Relaxed structures from a DFT study of a Si vacancy near the interface of HfO2 on Si(001)

They can include metastable forms and reference structures, such as a clean host or a free molecule. Learned potentials proposed many of the starting structures, and made any amorphous part.

A periodic cell (H4Hf39O90Si103, charge +1, net moment 1 μB), relaxed in r2SCAN:
236
Lattice="10.8885 0 0 0 10.8885 0 -0.3885 -0.5417 31.6355" pbc="T T T"
O 6.561 9.72 0.063
O 1.13 4.073 0.265
Si 7.873 8.714 0.348
Si 5.342 10.782 0.434
Si 2.303 2.958 0.531
Si 10.821 5.122 0.646
Si 10.243 10.166 0.586
Si 7.43 3.206 0.738
Si 5.885 5.068 0.701
Si 1.897 8.352 0.926
O 0.272 8.972 1.489
Si 0.952 1.211 1.656
Si 6.813 6.967 1.84
Si 3.769 9.562 1.779
Si 6.528 1.372 1.872
Si 4.001 4.025 1.858
Si 9.258 4.039 1.952
Si 1.275 6.467 2.036
Si 2.482 0.099 3.141
Si 5.227 8.189 3.116
Si 7.958 0.064 3.198
Si 10.687 2.635 3.173
Si 0.114 8.104 3.179
Si 5.245 2.705 3.307
Si 2.732 5.29 3.338
Si 8.043 5.558 3.267
Si 9.391 6.949 4.536
Si 6.588 9.556 4.496
Si 9.344 1.344 4.582
Si 3.839 1.381 4.602
Si 1.183 4.015 4.555
Si 6.643 4.14 4.574
Si 3.962 6.83 4.59
Si 1.242 9.589 4.579
Si 5.25 0.016 5.905
Si 10.697 -0.008 5.94
Si 7.999 2.752 5.919
Si 10.766 5.504 5.86
Si 2.574 8.18 5.931
Si 7.969 8.233 5.892
Si 2.511 2.719 5.984
Si 5.292 5.468 5.965
Si 9.383 4.134 7.234
Si 1.165 1.349 7.31
Si 6.623 1.379 7.272
Si 3.903 4.098 7.308
Si 1.213 6.813 7.293
Si 6.666 6.841 7.282
Si 3.93 9.536 7.288
Si 9.333 9.537 7.302
Si 2.552 -0.003 8.633
Si 10.714 2.759 8.626
Si 8.028 5.471 8.612
Si 5.282 8.174 8.643
Si 10.706 8.163 8.645
Si 7.98 0.019 8.658
Si 5.27 2.726 8.657
Si 2.557 5.456 8.682
Si 3.889 1.353 10.009
Si 9.358 1.401 9.99
Si 1.185 4.078 10.031
Si 6.665 4.119 9.966
Si 3.944 6.814 10.026
Si 9.366 6.79 10.024
Si 1.206 9.525 9.987
Si 6.612 9.532 10.023
Si -0.136 0.032 11.321
Si 8.016 2.783 11.339
Si 5.229 -0.004 11.38
Si 2.543 2.706 11.392
Si 5.308 5.429 11.369
Si 10.727 5.438 11.405
Si 7.953 8.124 11.358
Si 2.564 8.177 11.361
Si 6.586 1.456 12.625
Si 9.36 9.529 12.582
Si 3.943 4.059 12.72
Si 1.251 6.792 12.725
Si 1.191 1.351 12.788
Si 9.368 4.085 12.79
Si 6.628 6.757 12.801
Si 3.883 9.512 12.784
Si 7.99 0.072 13.809
Si 10.695 8.173 13.949
Si 5.272 2.717 14.131
Si 2.653 5.433 14.097
Si 5.219 8.107 14.137
Si 2.541 -0.007 14.186
Si -0.127 2.749 14.169
Si 7.998 5.393 14.201
Si 6.684 9.614 15.147
Si 9.242 1.342 15.306
Si 9.476 6.785 15.403
Si 1.125 9.438 15.423
Si 1.318 4.107 15.518
Si 3.964 1.32 15.562
Si 6.6 4.039 15.603
Si 3.929 6.743 15.641
Si 8.114 8.356 16.424
Si 10.331 -0.273 16.55
Si 5.551 -0.005 16.75
Si 0.344 5.883 16.714
Si 1.988 7.64 16.658
Si 7.679 2.306 16.793
Si 2.917 2.973 16.898
Si 5.149 5.214 17.102
O 9.182 9.498 17.19
O 6.63 1.122 17.33
O 6.98 7.66 17.317
O 4.036 4.031 17.573
O 10.601 0.428 18.018
H 8.373 2.854 17.984
O 5.002 9.895 17.96
H 2.167 8.076 18.061
O -0.008 5.421 18.222
O 2.372 2.326 18.302
O 5.749 5.759 18.53
Hf 5.983 7.993 19.032
Hf 9.243 10.214 19.298
O 7.731 8.968 19.403
Hf 1.006 1.38 19.458
O 1.675 10.277 19.54
O 3.912 7.869 19.575
Hf 3.676 9.977 19.698
O 10.591 2.827 19.79
O 8.584 6.141 19.839
O 8.094 0.879 19.866
O 4.326 1.041 19.938
O 5.975 2.996 20.009
Hf 10.122 4.848 19.958
Hf 3.943 3.149 20.187
O 10.13 8.725 20.292
Hf 6.833 4.945 20.421
O 2.482 4.534 20.484
O 8.508 3.762 20.633
O 5.494 9.707 20.611
O 6.525 7.123 20.746
O 10.494 0.361 20.784
Hf 6.253 0.88 20.75
O 4.82 5.037 21.04
O 2.09 1.945 21.075
Hf 3.342 6.59 21.128
Hf 8.4 7.832 21.162
Hf 9.217 1.998 21.363
O 0.35 5.253 21.542
Hf 0.86 9.556 21.477
O 1.527 7.623 21.587
O 2.95 10.057 21.637
O 7.632 9.875 21.884
O 7.317 1.926 22.15
O 4.064 2.85 22.233
Hf 1.66 3.779 22.276
O 4.421 7.646 22.321
O 9.145 6.324 22.411
O 6.908 4.944 22.469
O 5.265 0.446 22.64
O -0.225 2.793 22.571
Hf 3.22 0.857 22.732
Hf 5.71 9.084 22.727
O 10.177 8.704 22.834
O 3.049 5.397 22.931
Hf 0.165 6.739 22.997
Hf 5.043 4.486 23.208
O 1.055 -0.299 23.291
O 7.423 7.942 23.25
O 9.203 0.756 23.407
O 2.039 2.223 23.681
Hf 8.628 9.729 23.712
Hf 7.839 5.987 24.001
Hf 0.212 1.442 24.094
Hf 6.824 1.468 24.061
O 0.868 5.003 24.052
O 6.092 3.246 24.36
O 1.638 7.693 24.368
O 6.682 10.335 24.445
O 3.299 -0.268 24.493
O 5.716 5.969 24.503
O 4.967 8.574 24.737
O 9.941 6.628 24.836
Hf 2.63 5.938 24.93
O 3.68 4.176 25.095
O 8.557 4.396 25.196
Hf 1.677 9.552 25.262
O 5.13 1.351 25.546
O 0.255 2.809 25.563
O 8.91 9.593 25.702
O 0.711 0.348 25.826
O 8.023 1.48 25.767
Hf 10.518 4.755 25.756
O 7.646 7.01 25.843
Hf 4.824 10.276 25.855
Hf 5.663 7.237 26.07
Hf 4.336 2.936 26.443
O 1.415 5.58 26.526
O 3.658 6.789 26.481
Hf 9.406 7.734 26.558
Hf 7.776 3.271 26.807
O 0.372 8.646 26.802
O 3.093 9.46 26.774
O 5.902 4.138 26.886
O 6.256 9.194 27.027
Hf 8.044 -0.141 27.299
Hf 0.453 1.771 27.389
O 2.475 2.632 27.383
O 9.75 3.334 27.358
O 9.903 5.951 27.5
O 4.512 0.335 27.901
O 9.833 0.422 27.978
O 7.116 1.699 28.004
Hf 2.294 6.596 28.077
O 6.1 6.72 28.102
O 8.885 8.847 28.206
O 1.42 0.14 28.624
O 7.811 4.33 28.718
O 3.645 5.252 28.683
Hf -0.037 9.591 28.717
O 4.714 2.935 28.798
Hf 5.832 4.872 28.848
Hf 3.161 9.903 28.767
Hf 10.048 4.591 29.013
O 1.731 8.39 29
O 0.491 2.936 29.11
Hf 6.442 8.486 29.108
O 6.979 -0.436 29.177
Hf 2.466 3.582 29.181
O 1.174 5.324 29.19
Hf 5.652 1.16 29.256
O 4.49 8.539 29.343
O 7.608 7.546 30.502
O 4.473 0.064 30.662
O 10.393 9.56 30.697
O 2.715 2.371 30.754
O 5.397 4.923 30.777
H 7.283 2.314 30.903
O 9.764 5.116 30.923
H 1.396 7.836 31.098

A periodic cell (H4Hf39O90Si103, charge +1, net moment 1 μB), relaxed in r2SCAN:
236
Lattice="10.8885 0 0 0 10.8885 0 -0.3885 -0.5417 31.6355" pbc="T T T"
O 1.143 9.125 0.131
O 1.23 4.1 0.263
Si 10.776 10.153 0.373
Si 5.627 0.624 0.498
Si 2.363 2.928 0.509
O 4.545 10.355 0.644
Si -0.003 5.121 0.663
Si 2.323 8.122 0.701
Si 6.092 5.068 0.762
Si 7.687 3.246 0.867
Si 8.412 9.176 0.934
Si 1.118 1.128 1.677
Si 4.077 4.057 1.825
Si 7.084 7.006 1.878
Si 3.872 9.399 1.884
Si 1.161 6.651 2.005
Si 9.447 4.046 2.1
Si 6.862 1.479 2.168
Si 8.095 10.598 3.051
Si 2.561 -0.041 3.194
Si 10.798 2.512 3.216
Si 2.667 5.33 3.249
Si 5.397 8.097 3.161
Si 5.255 2.707 3.349
Si 8.157 5.519 3.379
Si 10.781 8.044 3.369
Si 9.417 1.132 4.509
Si 3.913 1.285 4.63
Si 1.275 3.939 4.566
Si 6.705 4.078 4.619
Si 4.009 6.741 4.562
Si 1.258 9.471 4.608
Si 6.681 9.47 4.569
Si 9.459 6.784 4.789
Si 5.327 -0.069 5.942
Si 8.069 2.59 5.872
Si 2.638 8.087 5.936
Si 10.767 -0.097 5.978
Si 2.596 2.647 6.004
Si -0.044 5.325 5.981
Si 5.331 5.403 5.989
Si 8.023 8.153 6.009
Si 1.22 1.288 7.331
Si 6.689 1.299 7.303
Si 3.966 4.026 7.345
Si 9.422 3.963 7.27
Si 1.287 6.722 7.332
Si 6.685 6.766 7.343
Si 3.976 9.454 7.306
Si 9.401 9.473 7.369
Si 8.069 5.362 8.623
Si 2.601 -0.077 8.65
Si 8.036 -0.049 8.71
Si 5.335 2.654 8.685
Si 10.763 2.655 8.685
Si 2.62 5.379 8.73
Si 5.311 8.106 8.695
Si 10.772 8.081 8.682
Si 3.934 1.287 10.027
Si 6.708 4.046 10.01
Si 9.406 6.704 10.032
Si 1.255 9.459 10.022
Si 9.406 1.322 10.055
Si 1.226 4.01 10.068
Si 3.983 6.746 10.081
Si 6.651 9.469 10.06
Si 5.27 -0.056 11.412
Si -0.089 -0.044 11.369
Si 2.591 2.64 11.421
Si 8.062 2.721 11.386
Si -0.126 5.377 11.436
Si 5.351 5.362 11.413
Si 7.994 8.045 11.375
Si 2.602 8.116 11.406
Si 9.387 9.46 12.608
Si 6.616 1.409 12.667
Si 1.234 1.296 12.821
Si 3.976 4 12.763
Si 9.4 4.039 12.83
Si 1.276 6.737 12.763
Si 6.665 6.698 12.835
Si 3.921 9.466 12.815
Si 8.012 0.006 13.834
Si -0.168 8.126 13.983
Si 2.675 5.375 14.136
Si 2.588 -0.048 14.223
Si -0.093 2.701 14.192
Si 5.317 2.683 14.186
Si 8.024 5.342 14.249
Si 5.251 8.057 14.159
Si 6.698 9.565 15.185
Si 9.253 1.31 15.308
Si 9.491 6.753 15.436
Si 1.154 9.405 15.445
Si 4.001 1.289 15.607
Si 1.332 4.055 15.563
Si 6.622 4.02 15.686
Si 3.947 6.713 15.66
Si 10.371 -0.275 16.549
Si 8.139 8.329 16.463
Si 0.354 5.85 16.732
Si 2.001 7.602 16.674
Si 5.579 -0.045 16.793
Si 7.709 2.264 16.829
Si 2.949 2.945 16.937
Si 5.144 5.229 17.165
O 9.217 9.492 17.205
O 6.686 1.055 17.369
O 7.028 7.674 17.417
O 4.015 4.057 17.599
O 10.626 0.46 18.014
H 8.448 2.78 18.007
O 5.015 9.868 18.032
H 2.17 8.036 18.079
O -0.036 5.42 18.249
O 2.448 2.253 18.342
O 5.67 5.861 18.605
Hf 5.946 7.989 19.077
Hf 9.262 10.232 19.253
Hf 1.017 1.409 19.489
O 7.682 9.051 19.462
O 1.655 10.286 19.527
O 3.827 7.844 19.621
Hf 3.623 9.967 19.722
O 10.59 2.855 19.831
O 5.958 3.283 19.756
O 8.505 6.197 19.842
O 8.105 0.874 19.897
Hf 10.045 4.861 19.952
O 4.49 0.974 20.099
O 10.138 8.725 20.201
Hf 4.067 3.125 20.263
O 2.506 4.468 20.491
Hf 6.774 4.984 20.496
O 5.396 9.519 20.649
O 8.459 3.792 20.686
O 10.491 0.372 20.777
Hf 6.357 0.482 20.87
O 6.485 7.228 20.939
O 2.177 1.941 21.089
Hf 3.19 6.49 21.08
O 4.786 5.059 21.173
Hf 8.456 7.85 21.154
Hf 9.148 2.009 21.363
O 0.327 5.269 21.491
Hf 0.817 9.554 21.466
O 1.441 7.612 21.597
O 2.869 10.114 21.659
O 7.557 9.87 21.903
O 7.18 1.894 22.114
Hf 1.567 3.746 22.242
O 4.338 2.738 22.309
O 9.061 6.282 22.415
O 4.182 7.517 22.384
O -0.278 2.801 22.555
O 6.854 4.871 22.577
Hf 5.623 8.75 22.644
O 10.011 8.642 22.688
O 5.34 0.112 22.755
Hf 3.353 0.876 22.771
O 2.957 5.281 22.938
Hf 0.087 6.711 23.008
O 9.16 0.761 23.279
Hf 4.976 4.504 23.331
O 7.432 8.01 23.381
O 0.778 10.42 23.356
O 1.996 2.147 23.607
Hf 8.63 9.749 23.684
Hf 6.684 1.578 24.042
O 0.763 4.999 24.022
Hf 7.736 6.04 24.027
Hf 0.154 1.416 24.051
O 1.526 7.635 24.375
O 3.1 10.445 24.362
O 5.623 6.093 24.494
O 6.186 3.366 24.703
O 5.065 8.642 24.687
O 6.793 -0.268 24.895
O 4.7 1.428 24.942
Hf 2.572 5.88 24.947
O 9.854 6.706 24.861
O 3.656 4.152 25.096
O 8.517 4.514 25.145
Hf 1.503 9.508 25.206
O 0.194 2.844 25.465
O 8.178 1.728 25.577
Hf 4.684 10.395 25.648
Hf 10.449 4.765 25.749
O 8.964 9.542 25.652
O 0.654 0.375 25.795
O 7.519 6.961 25.994
Hf 5.573 7.343 26.189
Hf 4.368 2.855 26.468
O 1.333 5.565 26.49
O 3.612 6.734 26.507
Hf 7.554 3.476 26.632
Hf 9.318 7.674 26.635
O 3.034 9.342 26.59
Hf 7.807 0.054 26.769
O 5.687 4.451 26.91
O 0.249 8.652 26.989
O 6.078 9.314 27.013
O 6.361 1.82 27.19
Hf 0.347 1.867 27.274
O 2.353 2.757 27.318
O 9.625 3.366 27.266
O 4.095 0.631 27.439
O 9.832 5.931 27.52
O 9.616 0.532 27.707
Hf 2.206 6.523 28.111
O 8.629 8.757 28.291
O 5.946 7.05 28.445
O 1.264 0.161 28.482
Hf 2.936 9.949 28.458
O 7.663 4.324 28.609
Hf 10.471 9.88 28.595
O 4.573 2.981 28.735
O 7.133 0.011 28.784
Hf 5.41 1.076 28.926
Hf 5.706 5.019 28.877
O 3.552 5.296 28.866
Hf 9.95 4.503 29.008
O 2.101 8.281 29.036
O 0.363 2.872 29.074
Hf 6.61 8.924 29.142
Hf 2.385 3.533 29.174
O 1.042 5.249 29.152
O 4.77 9.887 29.374
O 10.086 10.13 30.501
O 2.607 2.203 30.656
O 5.56 4.868 30.825
O 5.179 1.095 30.938
O 9.704 4.977 30.935
H 7.683 2.284 31.12
H 2.629 6.907 31.206
O 7.1 8.977 31.195

A periodic cell (H4Hf39O90Si103, charge +2), relaxed in r2SCAN:
236
Lattice="10.8885 0 0 0 10.8885 0 -0.3885 -0.5417 31.6355" pbc="T T T"
O 1.709 9.552 0.044
O 6.673 9.633 0.195
Si 0.616 10.707 0.194
O 1.287 4.273 0.326
Si 7.302 8.153 0.272
Si 2.449 3.142 0.57
Si 0.026 5.287 0.638
Si 5.61 10.867 0.629
Si 5.926 4.912 0.715
Si 2.606 8.306 0.701
Si 7.607 3.179 0.789
Si 1.324 1.401 1.808
Si 1.122 6.962 1.918
Si 4.084 9.597 1.942
Si 6.84 1.355 2.039
Si 4.057 4.123 1.964
Si 9.412 4.098 1.967
Si 6.719 6.736 2.025
Si 2.66 0.05 3.247
Si 10.765 2.666 3.231
Si 2.615 5.552 3.246
Si 5.374 8.194 3.31
Si 10.634 8.406 3.254
Si 8.261 10.786 3.298
Si 5.362 2.708 3.361
Si 8.188 5.508 3.379
Si 1.28 4.092 4.547
Si 3.972 6.846 4.648
Si 6.778 9.542 4.627
Si 1.246 9.598 4.605
Si 9.472 1.331 4.666
Si 3.976 1.384 4.675
Si 6.72 4.133 4.651
Si 9.486 6.931 4.68
Si -0.052 5.466 5.948
Si -0.066 0.027 6.044
Si 5.365 0.007 5.977
Si 8.076 2.735 5.979
Si 2.609 2.767 5.987
Si 5.336 5.476 6.005
Si 2.601 8.208 5.975
Si 8.07 8.201 6.041
Si 6.709 1.373 7.346
Si 9.447 4.114 7.303
Si 1.273 6.818 7.348
Si 3.985 9.545 7.325
Si 1.27 1.41 7.362
Si 3.975 4.106 7.359
Si 6.698 6.835 7.355
Si 9.434 9.554 7.383
Si 2.628 0.023 8.673
Si 8.053 0.014 8.73
Si 5.334 2.726 8.707
Si 10.781 2.761 8.693
Si 2.618 5.459 8.731
Si 8.074 5.46 8.662
Si 5.318 8.177 8.697
Si 10.777 8.163 8.714
Si 9.422 1.401 10.048
Si 6.716 4.117 10.017
Si 1.274 9.543 10.025
Si 3.949 1.361 10.059
Si 1.237 4.091 10.082
Si 3.989 6.817 10.078
Si 9.409 6.791 10.066
Si 6.657 9.531 10.068
Si -0.083 0.028 11.365
Si 5.274 -0.006 11.424
Si 2.588 2.708 11.434
Si 8.064 2.779 11.383
Si -0.124 5.442 11.447
Si 5.351 5.427 11.41
Si 7.99 8.116 11.398
Si 2.607 8.184 11.401
Si 9.396 9.529 12.607
Si 6.62 1.46 12.657
Si 1.231 1.353 12.822
Si 3.98 4.064 12.756
Si 9.402 4.087 12.825
Si 1.282 6.803 12.755
Si 6.661 6.754 12.838
Si 3.919 9.513 12.821
Si 8.016 0.066 13.826
Si -0.171 8.174 13.975
Si 2.677 5.437 14.12
Si 2.569 -0.009 14.216
Si -0.1 2.744 14.194
Si 5.3 2.716 14.16
Si 8.021 5.383 14.232
Si 5.243 8.099 14.165
Si 6.7 9.614 15.158
Si 9.254 1.343 15.317
Si 9.49 6.785 15.416
Si 1.144 9.44 15.445
Si 1.333 4.112 15.53
Si 3.982 1.323 15.583
Si 6.618 4.034 15.634
Si 3.942 6.745 15.665
Si 8.114 8.342 16.43
Si 10.329 -0.283 16.546
Si 0.354 5.887 16.718
Si 1.997 7.639 16.674
Si 5.561 -0.009 16.757
Si 7.693 2.296 16.815
Si 2.918 2.974 16.904
Si 5.149 5.207 17.111
O 9.182 9.487 17.19
O 6.646 1.106 17.35
O 6.972 7.646 17.315
O 4.036 4.024 17.605
O 10.565 0.439 18.009
H 8.393 2.836 18.005
O 4.991 9.884 17.955
H 2.151 8.076 18.078
O -0.018 5.425 18.221
O 2.361 2.333 18.31
O 5.74 5.761 18.538
Hf 5.953 7.991 19.015
Hf 9.203 10.216 19.275
Hf 0.961 1.379 19.431
O 7.691 8.972 19.392
O 1.63 10.271 19.509
O 3.876 7.857 19.55
Hf 3.63 9.961 19.666
O 10.548 2.826 19.77
O 8.534 6.145 19.812
O 8.048 0.873 19.855
O 4.27 1.03 19.924
Hf 10.068 4.846 19.925
O 5.925 2.989 19.976
Hf 3.891 3.145 20.121
O 10.092 8.717 20.252
O 2.427 4.523 20.448
Hf 6.783 4.946 20.395
O 8.453 3.757 20.594
O 5.443 9.701 20.59
Hf 6.201 0.884 20.722
O 10.45 0.358 20.764
O 6.483 7.138 20.753
O 2.038 1.936 21.05
O 4.764 5.032 21.002
Hf 3.277 6.571 21.082
Hf 8.368 7.828 21.141
Hf 9.162 2 21.328
Hf 0.808 9.54 21.429
O 0.295 5.242 21.509
O 1.464 7.608 21.551
O 2.893 10.048 21.608
O 7.576 9.86 21.872
O 7.264 1.933 22.122
O 4.017 2.839 22.183
Hf 1.603 3.763 22.231
O 4.351 7.624 22.282
O 6.844 4.915 22.444
O 9.077 6.295 22.384
O 10.607 2.786 22.542
O 5.224 0.446 22.611
Hf 3.188 0.866 22.667
Hf 5.654 9.045 22.673
O 10.091 8.676 22.788
O 2.982 5.374 22.892
Hf 0.098 6.72 22.958
Hf 4.972 4.463 23.161
O 0.962 -0.35 23.27
O 7.364 7.928 23.251
O 9.134 0.749 23.396
O 1.987 2.198 23.637
Hf 8.564 9.717 23.684
Hf 0.156 1.431 24.049
Hf 6.763 1.464 24.023
O 0.793 4.988 24.016
Hf 7.762 5.967 23.964
O 6.011 3.23 24.345
O 1.565 7.662 24.322
O 3.237 -0.274 24.431
O 6.6 10.334 24.436
O 5.633 5.948 24.453
O 4.896 8.546 24.676
O 9.862 6.613 24.806
Hf 2.552 5.905 24.884
O 3.605 4.153 25.056
Hf 1.593 9.547 25.146
O 8.481 4.377 25.163
O 5.071 1.337 25.54
O 0.184 2.801 25.513
O 7.945 1.48 25.744
Hf 10.438 4.738 25.715
O 8.789 9.558 25.683
O 0.681 0.355 25.782
O 7.552 6.954 25.843
Hf 4.769 10.257 25.765
Hf 5.561 7.197 26.015
Hf 4.279 2.932 26.411
O 1.338 5.531 26.487
O 3.568 6.743 26.456
Hf 9.309 7.695 26.514
O 0.259 8.678 26.703
O 3.03 9.385 26.66
Hf 7.699 3.277 26.785
O 5.83 4.153 26.87
O 6.148 9.157 26.979
Hf 7.952 -0.115 27.232
Hf 0.397 1.78 27.327
O 2.408 2.632 27.349
O 9.687 3.316 27.325
O 9.844 5.934 27.476
O 4.405 0.31 27.905
O 9.767 0.406 27.853
O 7.058 1.713 27.991
Hf 2.189 6.527 28.04
O 5.922 6.717 28.064
O 8.822 8.794 28.209
O 1.359 0.121 28.547
Hf -0.147 9.601 28.579
Hf 3.023 9.83 28.578
O 7.745 4.342 28.688
O 3.568 5.242 28.717
O 4.649 2.929 28.762
Hf 5.756 4.864 28.843
O 1.609 8.332 28.906
Hf 9.975 4.554 28.988
Hf 6.347 8.498 28.998
O 6.928 -0.452 29.09
O 0.425 2.884 29.101
Hf 5.581 1.137 29.234
Hf 2.403 3.548 29.162
O 1.091 5.266 29.157
O 4.46 8.718 29.426
O 7.276 7.241 30.422
O 10.2 10.113 30.555
O 2.724 2.375 30.755
O 5.415 4.828 30.812
O 4.823 0.286 30.94
O 9.747 5.088 30.906
H 7.476 2.269 30.976
H 2.863 7.008 31.229

A periodic cell (H4Hf39O90Si103, charge +2), relaxed in r2SCAN:
236
Lattice="10.8885 0 0 0 10.8885 0 -0.3885 -0.5417 31.6355" pbc="T T T"
O 6.388 9.51 0.057
O 1.191 4.109 0.249
Si 7.173 8.103 0.231
Si 5.294 10.743 0.437
Si 2.367 2.996 0.51
Si 10.854 5.129 0.632
Si 7.491 3.154 0.66
Si 5.84 4.901 0.658
Si 1.882 8.414 0.943
Si 10.515 10.546 0.884
O 0.288 9.079 1.57
Si 1.172 1.319 1.753
Si 6.639 1.296 1.79
Si 3.774 9.553 1.827
Si 4.034 3.96 1.88
Si 9.309 3.999 1.916
Si 1.306 6.493 2.002
Si 6.609 6.701 1.992
Si 8.328 -0.033 2.789
Si 2.585 0.103 3.231
Si 10.773 2.675 3.202
Si 0.177 8.124 3.203
Si 5.233 8.2 3.176
Si 5.356 2.628 3.26
Si 2.791 5.321 3.302
Si 8.133 5.481 3.291
Si 6.818 9.571 4.32
Si 9.414 1.274 4.48
Si 9.463 6.933 4.528
Si 3.971 1.372 4.632
Si 1.277 4.043 4.556
Si 6.703 4.079 4.569
Si 4 6.81 4.626
Si 1.315 9.574 4.623
Si 5.429 -0.022 5.825
Si 10.749 -0.015 5.927
Si 8.082 2.679 5.867
Si -0.047 5.496 5.861
Si 8.041 8.228 5.852
Si 2.599 2.717 5.973
Si 5.358 5.432 5.955
Si 2.638 8.164 5.967
Si 9.451 4.09 7.193
Si 6.732 6.828 7.248
Si 4.059 9.525 7.239
Si 1.235 1.342 7.284
Si 6.711 1.348 7.26
Si 3.969 4.085 7.316
Si 1.265 6.804 7.313
Si 9.394 9.522 7.289
Si 2.644 -0.017 8.584
Si -0.105 2.743 8.612
Si 5.34 2.699 8.64
Si 8.095 5.443 8.572
Si 5.355 8.152 8.628
Si 10.758 8.154 8.647
Si 8.047 -0.005 8.659
Si 2.616 5.44 8.686
Si 6.726 4.104 9.944
Si 3.949 1.336 9.992
Si 9.422 1.387 9.98
Si 1.239 4.063 10.028
Si 4.003 6.805 10.018
Si 9.416 6.766 10.006
Si 1.282 9.52 9.957
Si 6.671 9.512 10.018
Si -0.069 0.02 11.304
Si 8.07 2.768 11.327
Si 8.005 8.097 11.348
Si 2.617 8.167 11.349
Si 5.279 -0.023 11.371
Si 2.597 2.686 11.381
Si -0.114 5.423 11.398
Si 5.363 5.411 11.355
Si 6.63 1.444 12.614
Si 9.413 9.514 12.56
Si 3.99 4.046 12.709
Si 1.294 6.785 12.714
Si 1.242 1.339 12.781
Si 9.411 4.072 12.784
Si 6.672 6.741 12.793
Si 3.926 9.501 12.781
Si 8.03 0.05 13.792
Si -0.154 8.166 13.942
Si 5.311 2.704 14.128
Si 2.69 5.419 14.085
Si 5.258 8.09 14.128
Si 2.58 -0.019 14.187
Si -0.087 2.733 14.16
Si 8.034 5.377 14.197
Si 6.713 9.605 15.141
Si 9.272 1.327 15.292
Si 9.502 6.784 15.392
Si 1.154 9.432 15.426
Si 1.345 4.102 15.509
Si 3.992 1.316 15.564
Si 6.63 4.03 15.605
Si 3.958 6.733 15.63
Si 8.136 8.348 16.424
Si 10.35 -0.282 16.553
Si 2.016 7.629 16.65
Si 0.365 5.88 16.704
Si 5.574 -0.013 16.75
Si 7.71 2.291 16.783
Si 2.932 2.97 16.899
Si 5.167 5.208 17.1
O 9.201 9.489 17.196
O 6.664 1.106 17.323
O 7.002 7.66 17.325
O 4.051 4.027 17.578
O 10.596 0.437 18.018
H 8.414 2.83 17.973
O 5.014 9.896 17.967
H 2.199 8.063 18.052
O -0.01 5.428 18.211
O 2.37 2.338 18.306
O 5.752 5.767 18.53
Hf 5.973 8.006 19.02
Hf 9.226 10.232 19.297
O 7.709 8.993 19.414
Hf 0.99 1.396 19.456
O 3.899 7.884 19.581
O 1.657 10.291 19.553
Hf 3.659 9.989 19.705
O 10.577 2.845 19.795
O 8.069 0.891 19.873
O 4.304 1.055 19.938
Hf 10.107 4.869 19.944
O 8.575 6.168 19.855
O 5.949 3.013 20.017
Hf 3.917 3.164 20.179
O 10.105 8.749 20.306
Hf 6.81 4.966 20.422
O 2.451 4.548 20.485
O 8.486 3.781 20.613
O 5.469 9.729 20.627
O 6.503 7.142 20.745
O 10.471 0.385 20.785
Hf 6.229 0.9 20.756
O 4.79 5.054 21.039
O 2.064 1.96 21.082
Hf 3.313 6.607 21.129
Hf 8.373 7.854 21.17
Hf 9.189 2.024 21.353
O 0.314 5.278 21.544
Hf 0.833 9.58 21.487
O 1.497 7.647 21.606
O 2.926 10.079 21.651
O 7.599 9.901 21.908
O 7.291 1.951 22.152
O 4.034 2.866 22.232
Hf 1.623 3.799 22.271
O 4.396 7.656 22.321
O 9.111 6.348 22.434
O 6.879 4.958 22.473
O -0.264 2.814 22.577
O 5.232 0.473 22.658
Hf 3.186 0.886 22.737
Hf 5.674 9.104 22.723
O 3.011 5.412 22.935
O 10.137 8.727 22.852
Hf 0.127 6.765 23.006
Hf 5.01 4.494 23.198
O 1.008 -0.277 23.306
O 7.379 7.961 23.261
O 9.154 0.775 23.44
O 2.001 2.25 23.687
Hf 8.586 9.744 23.734
Hf 7.805 6.009 24.007
Hf 0.17 1.471 24.099
Hf 6.794 1.48 24.056
O 0.823 5.028 24.061
O 6.06 3.258 24.366
O 1.582 7.719 24.398
O 3.228 -0.233 24.522
O 5.674 5.979 24.493
O 6.637 10.353 24.469
O 4.902 8.606 24.726
Hf 2.583 5.955 24.932
O 9.904 6.658 24.864
O 3.638 4.196 25.101
O 8.514 4.419 25.216
Hf 1.603 9.579 25.281
O 5.089 1.369 25.556
O 0.209 2.833 25.577
O 8.854 9.612 25.743
O 0.64 0.374 25.846
O 7.978 1.49 25.794
Hf 10.477 4.78 25.764
O 7.599 7.044 25.846
Hf 4.759 10.301 25.844
Hf 5.606 7.247 26.029
Hf 4.286 2.953 26.44
O 1.372 5.604 26.541
O 3.605 6.816 26.48
Hf 9.363 7.756 26.588
Hf 7.726 3.285 26.807
O 3.019 9.471 26.789
O 5.855 4.15 26.892
O 0.296 8.706 26.88
O 6.2 9.216 27.023
Hf 7.984 -0.111 27.307
Hf 0.389 1.785 27.399
O 2.42 2.642 27.388
O 9.697 3.333 27.378
O 9.855 5.961 27.513
O 4.435 0.352 27.912
O 9.766 0.423 28.024
O 7.046 1.71 28.021
O 6.022 6.723 28.043
Hf 2.246 6.633 28.085
O 8.815 8.831 28.284
O 1.328 0.145 28.68
O 7.76 4.348 28.727
O 3.595 5.283 28.69
O 4.668 2.962 28.797
Hf 5.789 4.895 28.838
Hf -0.148 9.619 28.837
Hf 3.067 9.92 28.76
Hf 10.005 4.601 29.014
Hf 6.347 8.502 29.015
O 0.451 2.953 29.126
O 1.63 8.415 29.066
O 6.897 -0.434 29.199
Hf 2.423 3.607 29.17
O 1.128 5.348 29.19
Hf 5.578 1.172 29.258
O 4.408 8.525 29.283
O 7.309 7.237 30.423
O 4.423 0.018 30.674
O 2.737 2.365 30.722
H 7.391 2.317 30.831
O 5.335 4.921 30.791
O 9.751 5.126 30.936
O 10.201 9.784 30.917
H 1.346 8.011 31.126
